First-principles data

An ordered monolayer of the carboxylic acid C5H10O2 (R-COOH → RCOO* + H*, R = butyl, H* on a surface anion) on bare (10-10) surface of GaN was studied in r²SCAN+rVV10 on rev-vdW-DF2 geometries (remark: this kind of calculation missed its lab check), where its most stable coverage by energy per molecule (among 2.43, 3.04 and 4.06) equals 2.43 molecules/nm².

An ordered monolayer of the phosphonic acid C4H11O3P (R-PO(OH)2 → RPO3H* + ½ H2, R = butyl) on bare CoSi2(111), ending in a Si-Co-Si trilayer was studied in optB88-vdW on rev-vdW-DF2 geometries (remark: this kind of calculation missed its lab check; at one density or more, a packing that reacted further is lower, so the layer may not last; at one density or more, a proton has passed between the heads, so the equation gives their average form; at one density or more, includes a rearrangement of the surface), where its packing density with the lower energy per molecule (3.28 vs. 4.1) equals 4.10 molecules/nm².